Calculated properties

LAK on r2SCAN geometries predicts that an In atom (bonded to 5 O; 3.44 Å from the defect) at interstitial H (charge -1; as H on metal; nearest metals Ga at 1.6 Å, Zn at 1.8 Å, Ga at 3.0 Å, Zn at 3.2 Å and Ga at 3.3 Å) in low-density amorphous InGaZnO4 (5.24 g/cm³) (remark: such values missed their lab check, which had only other elements; a learned potential made the glass; usually not the lowest form at this charge) has a quadrupole coupling C_Q of ¹¹⁵In of -191 MHz.